Calculated properties

Formula; Symmetry; System; Functional; Shear modulus G [GPa]; Elastic modulus [GPa]; measured
Lu2TaW2Si4; P21/c; -; GGA-PBE; 107; 264; -
Co2Ni3Al6; P4/mmm; -; r²SCAN; 101; 249; -
Hf5TaSn2B; Amm2; -; r²SCAN; 86; 214; -
EuCd2As2; P-3m1; -; r²SCAN; 31.9; 80; -
LiLaO2; P21/c; -; r²SCAN; 52.5; 136; -
LaPtB; P213; -; r²SCAN; 17; 48; -
TiBH; R-3m; -; GGA-PBE; 148; 356; -
beta1-K2ThF6; -; -; r2SCAN+rVV10; 24; 62; -
LaMgIn; P63/mmc; treated as non-magnetic; r²SCAN; 25.6; 65.3; -
dipalladium silicide; I4/mmm; treated as non-magnetic; r²SCAN; 45; 124; -
baria; P-6m2; -; r²SCAN; 20; 56; BaO (rock salt, Fm-3m): shear modulus = 35.37 GPa (298 K, adiabatic, Hill average of single-crystal constants, ultrasonic pulse)
Nb3CN2; P-3m1; -; GGA-PBE; 148; 380; -
EuIr3B2; P6/mmm; -; r²SCAN; 140; 353; -
ReP2; Pnnm; treated as non-magnetic; GGA-PBE; 121; 301; -
CoNiAs; P4/nmm; no spin; r²SCAN; 71.6; 192; -
Li3Lu2As3; R-3m; -; r2SCAN+rVV10; 58.2; 136; -